First-principles data

Task: estimate the DFT (PBEsol) result for rhombohedral VCrO2 (R-3m, No. 166) (remark: not the ground state).
Answer: D_calc 5.551 g/cc, average nearest-neighbour interatomic distance 1.918 Å, a-axis length 2.749 Å, cell parameter along the c axis 18.50 Å and Cr-site bond length averaged over the 2 nearest neighbours 1.896 Å

Task: estimate the r²SCAN+D3(BJ) result for trigonal HfW2S6 (P-31m, No. 162).
Answer: D_calc 7.155 g/cc, average nearest-neighbour interatomic distance 2.438 Å, a-axis length 5.789 Å, cell parameter along the c axis 5.906 Å and W-site bond length averaged over the 6 nearest neighbours 2.432 Å

Q: What does DFT (r2SCAN) give for trigonal GaB2P3 (P3m1, No. 156)?
A: The D_calc is 3.556 g/cc, the average nearest-neighbour interatomic distance is 2.024 Å, the a-axis length is 3.413 Å, the cell parameter along the c axis is 8.529 Å and the Ga-site bond length averaged over the 4 nearest neighbours is 2.248 Å.

Q: What does DFT (r2SCAN) give for orthorhombic ScCuRhSi2 (F222, No. 22)?
A: The D_calc is 5.948 g/cc, the average nearest-neighbour interatomic distance is 2.451 Å, the mean interatomic distance between rhodium and its 4 nearest neighbouring atoms is 2.364 Å and the mean interatomic distance between copper and its 4 nearest neighbouring atoms is 2.364 Å.